Computed values

[PET-OMAD-S+D3(BJ) (machine-learned potential)] Mo3S6Te2W (Imm2): lowest optical phonon at the zone centre (negative if imaginary) = 33.38 cm⁻¹